Simulation summary

1. Br₂ITi [Amm2], neutral O interstitial (Oᵢ), 32-atom simulation cell, with respect to the elemental phases: SevenNet-l3i5 (machine-learned potential) (remark: doubtful: it includes the strain energy of another functional's geometry) defect formation enthalpy ΔHf -2.17 eV
2. C₇Ta₆W [C2/m], neutral vacancy on the C sublattice (V(C)) (site 3 of 4), 56-atom simulation cell, with respect to the elemental phases: MACE-MPA-0 (machine-learned potential) defect formation enthalpy ΔHf -0.21 eV
3. Al₄Au₃SbSr₂ [P-4m2], neutral vacancy on the Sr sublattice (V(Sr)), 30-atom simulation cell, with respect to the elemental phases: MS1 (remark: doubtful: it includes the strain energy of another functional's geometry) defect formation enthalpy ΔHf 2.96 eV
4. Sn4AsTe2S [P2/m], neutral Sn interstitial, 32-atom cell, from the pure elements: PET-OMAD-S (machine-learned potential) defect formation enthalpy ΔHf 1.56 eV
5. Cd₂Se₃TeZn₂ [Pm], neutral Te self-interstitial (Teᵢ), 32-atom simulation cell, with respect to the elemental phases: MACE-MPA-0 (machine-learned potential) defect formation enthalpy ΔHf 1.69 eV
6. AuCu₄Sn [F-43m], neutral vacancy on the Sn sublattice (V(Sn)), 24-atom simulation cell, with respect to the elemental phases: PET-OMat-S (machine-learned potential) defect formation enthalpy ΔHf 1.46 eV
7. RuCo2Cu [I-4m2], neutral Cu vacancy, 36-atom cell, from the pure elements: GGA-PBEsol (remark: doubtful) defect formation enthalpy ΔHf 1.48 eV
8. CsCl-type BaTe, neutral Te self-interstitial (Teᵢ), 32-site supercell, μ_Ba at the Ba-rich limit: GGA-PBEsol defect formation enthalpy ΔHf 4.30 eV
9. HfO₆Pb₂Sn [R3], neutral vacancy on the Pb sublattice (V(Pb)) (site 1 of 2), 30-atom simulation cell, with respect to the elemental phases: GGA-PBEsol defect formation enthalpy ΔHf 4.09 eV
10. Cd₂Mg₂Te₅Zn [Cm], neutral Cu interstitial (Cuᵢ), 40-atom simulation cell, with respect to the elemental phases: SevenNet-l3i5 (machine-learned potential) defect formation enthalpy ΔHf 1.16 eV
11. PdRh₂Se₄ [I4₁/amd], neutral vacancy on the Pd sublattice (V(Pd)), 28-atom simulation cell, with respect to the elemental phases: OFR2 (remark: doubtful: it includes the strain energy of another functional's geometry) defect formation enthalpy ΔHf 0.86 eV
12. Cd₄CsP₃ [P4/mmm], neutral Cd self-interstitial (Cdᵢ), 32-atom simulation cell, with respect to the elemental phases: r²SCAN defect formation enthalpy ΔHf 2.35 eV